Calculated properties

reaction SiH3N(CH3)2* → N(CH3)2* + SiH3* on Si-terminated CoSi2(111) precovered with 3.6 N(CH3)2 per nm², surface cell area 1.12 nm² | RPBE//rev-vdW-DF2 (remark: the barrier may be too high, as the path starts above the reactants' lowest state; the layer rearranges into a higher form than its reference, and a lower one may exist; the path may rise further; a lower path may have been missed; only an estimate, as no saddle converged) | E_TS − E(gas-phase reactant) 2.90 eV
clean c-TaN(100) with a distorted structure, surface Ta atom (bonded to 5 N, and to F of the adsorbate; 0.5 Å below the adsorbate-free surface's top heavy atom) beside reacted CF3 (split into CF2 (on Ta) and F (on Ta)), surface coverage 0.65 nm⁻² | PBEsol ΔSCF on r2SCAN+rVV10 geometries (remark: its lab check passed, but had no case like this; the thin slab distorts; the surface is metastable, as it has a lower form; the slab is probably too thin, so it may be 0.4 eV off; its calibration, in a metal, may not carry over; other products may be lower) | BE(Ta 4f7/2) relative to the Fermi edge with single-line experimental calibration 24.11 eV